a-InGaZnO4 (low density, 5.24 g/cc), Zn atom (neighbours O at 1.97, 2.02, 2.04 and 2.09 Å; H at 1.74 Å; nearest metal In at 2.99 Å; 1.74 Å from the defect) at interstitial H (charge 0; as H on metal; nearest metals Zn at 1.7 Å, Zn at 2.3 Å, Zn at 2.9 Å, Ga at 3.1 Å and In at 3.4 Å) by LAK on r2SCAN geometries (remark: a learned potential made the glass; the isotropic part lacks core polarization; this form is never the stable one in HSE06) => isotropic part of the ⁶⁷Zn hyperfine interaction -8.4 MHz, smallest-magnitude principal value of the ⁶⁷Zn hyperfine tensor -13.4 MHz, zinc-67 principal hyperfine parameter A of intermediate magnitude 14.0 MHz, ⁶⁷Zn hyperfine tensor eigenvalue of greatest magnitude -25.7 MHz